| compound | theory | cell volume per atom [Å^3/atom] |
|---|---|---|
| B2 TaW | DFT-PBE | 17.1 |